HoCo₂B₂ (I4/mmm) by PBE -> shear modulus G 111 GPa, Young's modulus 265 GPa
ordered NaI₀.₈Cl₀.₂ (Cmc2₁) by PBE -> volume 34 Å³/atom